Calculated properties

P6₃mc phase of GaN with 2.08% of its nitrogen atoms replaced by silicon (9.2×10²⁰ cm⁻³), without spin-orbit coupling, periodic arrangement of neutral dopant atoms, undoped bulk r2SCAN cell dimensions / TASK on r2SCAN geometries (remark: not checked against measurements; the valence band edge is ill-defined) / energy shift on doping of the lowest component of the split valence band maximum in the majority-spin channel -0.154 eV / majority-spin spectral weight of the lowest VBM sublevel 69 % / energy shift on doping of the second-lowest component of the split valence band maximum in the majority-spin channel 0.690 eV / spectral weight of the second-lowest VBM-derived level (majority spin) 25 %
sinoite (disilicon dinitride oxide), Sb at the Si position, charge 0, spin 1/2, about C1 symmetry, nucleus: Sb with 1 O at 1.98 Å and 3 N at 1.99 to 2.02 Å, part of the defect and with the most spin / DFT-HSE06 (remark: the isotropic part lacks core polarization) / ¹²¹Sb principal hyperfine coupling constant of smallest magnitude 8750 MHz / intermediate-magnitude principal value of the ¹²¹Sb hyperfine tensor 8840 MHz / ¹²¹Sb HFC tensor principal component (largest in magnitude) 9253 MHz
clean Ru(0001), reaction Hf(NEtMe)4 → C12H31HfN4* + H* (by C-H scission; Hf(NEtMe)4 = tetrakis(ethylmethylamido)hafnium) at a full inhibitor layer of (dimethylamino)trimethylsilane (bound by SiMe3(NMe2) → SiC5H14N* + ½ H2; 1.9 per nm²), lateral cell area: 1.57 nm² / rev-vdW-DF2//r2SCAN+rVV10 (remark: not checked against measurements; an unconfirmed saddle; the inhibitors move aside, over an unknown barrier) / saddle-point energy relative to the isolated reactants 0.27 eV / activation energy E_a referenced to the adsorbed state 0.87 eV / change in transition-state energy on inhibition, inhibited minus uninhibited, most favourable site on each surface 2.97 eV
polar orthorhombic (Pca21) ZrO2 with Ca on 3.12% of the cation sites and Mo on 3.12% of the cation sites, fully relaxed, single Zr30CaMoO64 SQS / r2SCAN+rVV10 / volumetric mass density 5.948 g/cm^3 / effective phonon frequency of the polar modes 296 cm^-1